{"formula": "Nb2Se", "case": "(100)-cut slab, about 14 Å thick, with Ta for the outermost Nb", "xc": "MS-PBEl", "density of states N(E) averaged over approximately E_F ± 0.2 eV [states/eV per atom]": 0.475}